Within PBEsol, rhombohedral Bi in R-3m (remark: without LO-TO splitting) is found to have a top optical phonon of 98 cm⁻¹. Measurements on it find a highest zone-centre phonon of 100 cm⁻¹ (rhombohedral, inelastic neutron scattering).

Within LDA, Pb2TiTaO6 in P4/mmm (-0.8% uniaxial strain along [110]) (remark: doubtful) is found to have a largest spin moment on one atom of 0.000 μB.